Computed values

ordered Mg0.5Zn1.5SnO4 in Imm2, neutral O vacancy (next to 1 Sn and 3 Zn), 28-atom supercell by HISS -> calculated widest gap near the Fermi level 2.358 eV, calculated gap between filled and empty levels 2.358 eV
CaTi2In2Ga2 in Imm2 by PBEsol -> energy of formation -0.36 eV/atom